Simulation summary

* Fm-3m Pt(100) on Pa-3 MgTe2(100): r²SCAN+rVV10 with HSE06 band edges (remark: this method failed a lab check: a barrier's change between two metals on one substrate) electron barrier height 1.41 eV, hole barrier height 0.328 eV
* P63/mmc PtSn(10-10) on R-3m LiCoO2(10-14): r²SCAN+rVV10 with HSE06 band edges (remark: this method failed a lab check: a barrier's change between two metals on one substrate) electron barrier height 2.08 eV, hole barrier height 2.18 eV
* fcc Ag(110)/monoclinic Ba₃As₁₄(010) contact: r²SCAN+rVV10 with HSE06 band edges (remark: this method failed a lab check: a barrier's change between two metals on one substrate) electron barrier height 0.723 eV, hole barrier height 1.03 eV
* tetragonal Nb₅Si₃(101)/trigonal AlPO₄(101̄0) contact: r²SCAN+rVV10 with HSE06 band edges (remark: this method failed a lab check: a barrier's change between two metals on one substrate) electron barrier height 0.514 eV, hole barrier height 7.33 eV
* orthorhombic Mo₂C(010)/orthorhombic Si₂N₂O(110) contact: r²SCAN+rVV10 with HSE06 band edges (remark: this method failed a lab check: a barrier's change between two metals on one substrate) electron barrier height 3.23 eV, hole barrier height 3.43 eV
* fcc Pt(110)/cubic Gd₂O₃(110) contact: r²SCAN+rVV10 with HSE06 band edges (remark: this method failed a lab check: a barrier's change between two metals on one substrate; 4f levels left out) electron barrier height 2.30 eV, hole barrier height 3.09 eV
* hexagonal WN(0001)/M'-GdTaO₄(001) contact: r²SCAN+rVV10 with HSE06 band edges (remark: this method failed a lab check: a barrier's change between two metals on one substrate; 4f levels left out) electron barrier height 1.81 eV, hole barrier height 3.80 eV
* fcc Cu(100)/stannite Ag₂ZnSnS₄(001) contact: r²SCAN+rVV10 with HSE06 band edges (remark: this method failed a lab check: a barrier's change between two metals on one substrate) electron barrier height 0.349 eV, hole barrier height 0.976 eV
* cubic ScAl₃(100)/monoclinic Y₂SiO₅(101̄) contact: r²SCAN+rVV10 with HSE06 band edges (remark: this method failed a lab check: a barrier's change between two metals on one substrate) electron barrier height 1.24 eV, hole barrier height 5.32 eV
* TaN(110)/single-layer SnSe₂ junction: r²SCAN+rVV10 with HSE06 band edges (remark: the sheet didn't stay whole; this method failed a lab check: a barrier's change between two contacts, against spectra) electron barrier height 0.0630 eV, hole barrier height 1.37 eV
* MAX-phase Ti₂AlN(0001)/monoclinic Zn₂V₂O₇(021) contact: r²SCAN+rVV10 with HSE06 band edges (remark: this method failed a lab check: a barrier's change between two metals on one substrate) electron barrier height 0.267 eV, hole barrier height 3.19 eV
* hexagonal Mg(0001)/orthorhombic Ag₂BaSnSe₄(010) contact: r²SCAN+rVV10 with HSE06 band edges (remark: this method failed a lab check: a barrier's change between two metals on one substrate) electron barrier height 0.609 eV, hole barrier height 0.263 eV
* hexagonal Hf(101̄0)/hexagonal GaN(101̄0) contact: r²SCAN+rVV10 with HSE06 band edges (remark: this method failed a lab check: a barrier's change between two metals on one substrate) electron barrier height 1.08 eV, hole barrier height 2.12 eV
* CuZn(110) deposited on PbWO₄(001) (scheelite type): r²SCAN+rVV10 with HSE06 band edges electron barrier height 1.24 eV
* Cu(001) deposited on Sr-terminated SrSnO₃(010) (orthorhombic perovskite type): r²SCAN+rVV10 with HSE06 band edges electron barrier height 0.575 eV
* bcc Ta(110)/rhombohedral InSe(0001) contact, lattice match 2: r²SCAN+rVV10 with HSE06 band edges (remark: this method failed a lab check: a barrier's change between two metals on one substrate) electron barrier height 0.691 eV, hole barrier height 0.432 eV